formula, system, theory, remark, result
"P_Si + H near the HfO2/SiO2/Si0.75Ge0.25(001) interface, Si0.75Ge0.25 pseudomorphically strained to Si", "2.1 Å into the Si0.75Ge0.25 from interface 1, the upper (001) face of Si0.75Ge0.25 against SiO2", HSE06, one site in one model; its depth differs with its charge, "total spin magnetic moment (q = +1) 1 μB; Hirshfeld spin population of the most spin-polarized atom, Si, charge state +1 0.49 μB"
"aqueous conversion of [MoO3(C6H5O3)(H2O)]⁻ (distorted octahedral, singlet, ligand bound by 1 carbonyl O and 1 phenolic O) to [MoO3(C6H5O3)]⁻ (trigonal bipyramidal, singlet, ligand bound by 1 carbonyl O and 1 phenolic O)", "balanced by liquid water; ligand, in any protonation state: maltolate", LC-ωPBE-D3(BJ)/SMD//B3LYP-D4 with no outer waters, not checked against measurements, standard Gibbs energy difference (products − reactants) at 25 °C -14.4 kJ/mol